Simulation summary

BZT (Ba₃ZnTa₂O₉) / r²SCAN / hole mass (in the ab plane): 1.9 m_e / hole mass (along c): 2.1 m_e
cesium potassium lutetium arsenide (Cs₂KLuAs₂) (Ibam) / r2SCAN+rVV10 / hole mass (along c): 0.48 m_e / hole mass (along a): 1.8 m_e
CuMn2Ti3(PO4)6 (P1) / r2SCAN+U / hole mass (at 13° from the normal to the bc plane): 26 m_e
CsBiZnF6 (P-31c) / r²SCAN / hole mass (in the ab plane): 6.0 m_e
KSeH (R3m) / r2SCAN+rVV10 / hole mass (in the ab plane): 1.5 m_e / hole mass (along c): 1.6 m_e
calcium rhodium hydride (Ca₃Rh₂H₁₂) (P-3m1) / r²SCAN / hole mass (in the ab plane): 1.2 m_e / hole mass (along c): 0.84 m_e
Sm₂Ti₂O₅S₂ (I4/mmm) / r²SCAN / hole mass (in the ab plane): 0.48 m_e
CeP₂O₆F₂ (P-3m1) / r2SCAN+rVV10 / hole mass (in the ab plane): 1.9 m_e / hole mass (along c): 6.9 m_e
Na2Ag2CaBr6 (C2/m) / r2SCAN+rVV10 / hole mass (at 15° from [10−1]): 1.6 m_e / hole mass (at 12° from [101]): 4.3 m_e / hole mass (along b): 4.8 m_e
Ba₂VO(PO₄)₂ (C2/c) / r2SCAN+U / hole mass (at 2° from c): 7.8 m_e
orthoferrite SmFeO₃ (Pnma) / r2SCAN+U / hole mass (along b): 1.8 m_e / hole mass (along a): 1.9 m_e / hole mass (along c): 2.0 m_e
Ca2AgSbS4 (Fmm2) / r²SCAN / hole mass (along b): 0.15 m_e / hole mass (along a): 0.32 m_e / hole mass (along c): 0.40 m_e
thallium strontium zinc fluoride (Tl₂SrZnF₆) (C2/m) / r²SCAN / hole mass (along b): 2.5 m_e / hole mass (at 10° from a): 3.1 m_e / hole mass (at 10° from the normal to the ab plane): 4.7 m_e
ScPSe3S (P-1) / r2SCAN+rVV10 / hole mass (at 9° from b): 1.0 m_e / hole mass (at 10° from [10−1]): 1.8 m_e / hole mass (at 18° from [101]): 4.6 m_e
potassium thallium scandium fluoride (KTl₂Sc₃F₁₂) (R-3m) / r²SCAN / hole mass (in the ab plane): 6.8 m_e / hole mass (along c): 1.2 m_e
calcium hafnium sulfide (Ca₂Hf₃S₈) (C2/m) / r²SCAN / hole mass (normal to the bc plane): 0.72 m_e / hole mass (along c): 1.3 m_e / hole mass (along b): 3.3 m_e
Li₃Mg₂SbS₆ (C2/m) / r²SCAN / hole mass (at 12° from [101]): 0.78 m_e / hole mass (at 12° from [10−1]): 1.2 m_e / hole mass (along b): 1.2 m_e
SmYNBr3 (C2/m) / r2SCAN+rVV10 / hole mass (along b): 0.85 m_e
C₇H₈O (P2₁) / r2SCAN+rVV10 / hole mass (along b): 0.96 m_e / hole mass (at 2° from a): 14 m_e
zinc manganese telluride (Zn₄MnTe₅) (Cm) / r2SCAN+rVV10 / hole mass (at 5° from [10−1]): 0.45 m_e / hole mass (at 21° from the normal to the ab plane): 0.67 m_e / hole mass (along b): 1.2 m_e
CrAsTe (Pca2₁) / r²SCAN / hole mass (along b): 0.28 m_e / hole mass (along a): 0.35 m_e / hole mass (along c): 0.53 m_e
K2VOF5 (Cm) / r²SCAN / hole mass (at 8° from [10−1]): 33 m_e / hole mass (at 21° from [101]): 46 m_e
Cs3Ba2NpS6 (C2/m) / r2SCAN+rVV10 / hole mass (along a): 3.5 m_e
neodymium terbium sulfide (NdTb₃S₆) (P2₁/m) / r²SCAN / hole mass (at 2° from [10−1]): 0.35 m_e / hole mass (along b): 1.4 m_e / hole mass (at 4° from [101]): 2.0 m_e